First-principles data

Eu₆SeO₁₂ (space group R-3, no. 148) was studied in HSE06, where its theoretical band gap equals 3.06 eV.

Within r²SCAN, CaPd₄ZnSn₂ (space group R-3m, no. 166) is found to have a 11 component of the elastic stiffness tensor in Voigt notation of 176 GPa, a 12 component of the elastic stiffness tensor in Voigt notation of 100 GPa, a 13 component of the elastic stiffness tensor in Voigt notation of 59.9 GPa, a 33 component of the elastic stiffness tensor in Voigt notation of 56.4 GPa, a 44 component of the elastic stiffness tensor in Voigt notation of 29.1 GPa and a 14 component of the elastic stiffness tensor in Voigt notation of -10.0 GPa.

Ag7NbS6 (space group P1) was studied in r²SCAN, where its density of states effective mass for electrons equals 0.28 m_0, its effective conduction band density of states (300 K) equals 3.7e+18 per cm³, its spacing of the two lowest CBs equals 0.31 eV, its effective mass of holes equals 1.7 m_0, its density of states effective mass of holes equals 2.8 m_0 and its effective DOS Nv (T = 300 K) equals 1.2e+20 per cm³.

Ta₄Nb₄Pt (space group I4/mmm, no. 139) was studied in r²SCAN, where its 5d-projected electron count per Ta site in the occupied bands equals 3.9, its centroid of the occupied Ta 5d PDOS (EF = 0) equals -2.07 eV, its 4d-projected electron count per Nb site in the occupied bands equals 4.3, its centroid of the occupied Nb 4d PDOS (EF = 0) equals -1.75 eV, its 5d-projected electron count per Pt site in the occupied bands equals 8.8 and its centroid of the occupied Pt 5d PDOS (EF = 0) equals -4.41 eV.

Within r²SCAN+rVV10, SrLa₂GaN (space group P4/mmm, no. 123) is found to have a heat of formation of -0.86 eV/atom.

Ba₂Pd₆AsP (space group R-3m, no. 166) was studied in r²SCAN, where its V/N equals 21.0 Å³/atom.

Within r²SCAN+U, MnCrGeF6 (space group Cc) is found to have an average manganese spin moment with its induced spin polarisation included of 5 μ_B and an average chromium spin moment with its induced spin polarisation included of 4 μ_B.

Within r²SCAN, Rb2AgZnF6 (space group I4/mmm) is found to have a theoretical band gap of 0.57 eV.

Ba₄SrRu₃O₁₂ (space group P6₃mc, no. 186) was studied in r²SCAN+SOC, where its MCA constant equals -1.83 MJ/m³, its E_MCA equals -1.1 meV per magnetic atom and its total spin magnetisation (μ₀M_spin) equals 0.08 T.

Within r²SCAN+rVV10, Rb₆Ta₄S₂₅ (space group C2/c, no. 15) is found to have a 4p-projected electron count per Rb site in the occupied bands of 6.0, a VBM-referenced center of mass of the occupied Rb 4p partial DOS of -10.46 eV, a 5d-projected electron count per Ta site in the occupied bands of 3.7, a 3p-projected electron count per S site in the occupied bands of 4.4 and a VBM-referenced center of mass of the occupied S 3p partial DOS of -3.05 eV.

Within r²SCAN, CrPt₂Sn₄ (space group R-3m, no. 166) is found to have a net magnetization of 0.52 Bohr magnetons per atom.

Within r²SCAN, Ti5Fe4Ga (space group P4/mmm) is found to have a wavelength of the dip in R(λ) of 440 nm and a reflectance at the dip minimum of 48 %.

YRhAgIn (space group F-43m, no. 216) was studied in r²SCAN, where its perceptual lightness L* equals 74, its CIELAB a* equals 3, its CIELAB yellow-blue coordinate b* equals 5 and its chroma in the CIE L*a*b* colour space equals 6.

Within r²SCAN, Ag₂ZnGa (space group Imm2, no. 44) is found to have a 4p-projected electron count per Ga site in the occupied bands of 2.7 and a centroid of the occupied Ga 4p PDOS (EF = 0) of -3.78 eV.

Within r²SCAN, K₂Be₂SnF₈ (space group R-3m, no. 166) is found to have a ΔE_hull of 19 meV/atom, a cohesive energy of 4.65 eV/atom, a ρ_calc of 3.58 g/cc and a SOC-corrected formation energy of -3.137 eV/atom.

C15H14Cl2 (space group P-1) was studied in HSE06, where its theoretical band gap equals 4.47 eV.

V₂SeS₃ (space group Pm, no. 6) was studied in r²SCAN+rVV10, where its density of states at the Fermi energy equals 0.24 per eV per atom.

Within r²SCAN, Mg₅Zn₄ (space group P6₃/mcm, no. 193) is found to have a volume-normalized absorption cross section of a small nanosphere in water (400–700 nm) of 5.9 μm²/μm³ and a volume-normalized absorption cross section of a small nanosphere in water (700–1350 nm) of 1.2 μm²/μm³.

Zr₂Co₂Ni (space group C2/c, no. 15) was studied in r²SCAN, where its bare plasma frequency ωpl equals 2.04 eV, its Fermi velocity vF (rms) equals 1.66 ×10⁵ m/s, its bulk resistivity × electron mean free path equals 21.8 ×10⁻¹⁶ Ω m², its ħω_p,min equals 1.68 eV, its plasma frequency along the direction where it is highest equals 2.26 eV and its ρλ product along the best axis equals 18.6 ×10⁻¹⁶ Ω m².

ZrCrP (space group P4/nmm) was studied in r²SCAN, where its size of the Cr NMR quadrupolar coupling CQ equals 5.82 MHz, its highest Cr NQR frequency equals 2.91 MHz, its P-site Vzz equals 1.50 ×10²¹ V/m² and its P quadrupolar asymmetry parameter ηQ equals 0.00.

Y₂Pt₃AuGa₄ (space group P-4m2, no. 115) was studied in r²SCAN, where its volume-normalized absorption cross section of a small nanosphere in water (400–700 nm) equals 26 μm²/μm³ and its volume-normalized absorption cross section of a small nanosphere in water (700–1350 nm) equals 4.9 μm²/μm³.

Ta₅Zn (space group P4/mmm, no. 123) was studied in r²SCAN, where its mean Bader basin volume V_Bader of Ta equals 17.7 Å^3 and its mean Bader basin volume V_Bader of Zn equals 15.4 Å^3.

Pd₂TiIn (space group P4/mmm, no. 123) was studied in r²SCAN, where its volume-normalized absorption cross section of a small nanosphere in water (400–700 nm) equals 15 μm²/μm³ and its volume-normalized absorption cross section of a small nanosphere in water (700–1350 nm) equals 4.8 μm²/μm³.

ZrTi₄Zn (space group P4/mmm, no. 123) was studied in r²SCAN, where its volume-normalized absorption cross section of a small nanosphere in water (400–700 nm) equals 15 μm²/μm³ and its volume-normalized absorption cross section of a small nanosphere in water (700–1350 nm) equals 4.4 μm²/μm³.

Within r²SCAN, TaV₂Mo₈ (space group C2/m, no. 12) is found to have a ρλ along the worst axis of 9.98 ×10⁻¹⁶ Ω m².

Ca2Sc2Sn2O (space group I4/mmm) was studied in r²SCAN, where its real part of the relative permittivity at 633 nm equals 8.4 and its imaginary part of the relative permittivity at 633 nm equals 13.

Rb₂CeO₃ (space group C2/m, no. 12) was studied in r²SCAN, where its ΔE_hull equals 0.0 meV/atom, its cohesive energy equals 4.90 eV/atom and its ρ_calc equals 5.18 g/cc. Experimentally, Rb2CeO3 (high-temperature, α-NaFeO2 type, R-3m) has a density of 4.94 g/cm³ (powder).

HfRhIn₅ (space group P4/mmm, no. 123) was studied in r²SCAN, where its reflectivity at 450 nm equals 53 %, its reflectivity at 550 nm equals 52 %, its reflectivity at 633 nm equals 54 % and its reflectivity at 650 nm equals 54 %.

Y₂O₂(SeO₄) (space group I4₁/acd, no. 142) was studied in r²SCAN, where its pressure derivative of the band gap equals -11.6 meV/GPa, its theoretical band-gap deformation potential dE_g/d ln V equals 1.46 eV, its theoretical rate of change of the minimum vertical gap with the natural logarithm of volume equals 1.01 eV and its B equals 126 GPa.

Within r²SCAN, Ti2V2Mn (space group I4/mmm) is found to have a bulk modulus K of 108 GPa.

CoIrPt₆ (space group I4/mmm, no. 139) was studied in r²SCAN, where its closest Co–Pt contact distance equals 2.69 Å, its closest Ir–Pt contact distance equals 2.69 Å and its NN Pt–Pt separation equals 2.73 Å.

Ba3LaAl8 (space group R3m) was studied in r²SCAN, where its modulus of rigidity equals 37.1 GPa, its elastic modulus (E) equals 89.3 GPa, its Poisson ratio (ν) equals 0.20, its ρ_calc equals 4.30 g/cc, its B equals 50.0 GPa and its universal anisotropy factor AU equals 0.00.